When Ru5Ir in R32 is calculated with rev-vdW-DF2, the electronic density of states near the Fermi level (within about 0.4 eV) is 0.828 states/eV per atom.
In the lab, Al2O3 (phase not stated) shows a mean surface energy of 0.905 J/m² (face). When theta-Al2O3 (100) (5.7-Å-thick slab) is calculated with rigid-ion Morse (force field), the surface energy per unit area is 1.70 J/m^2.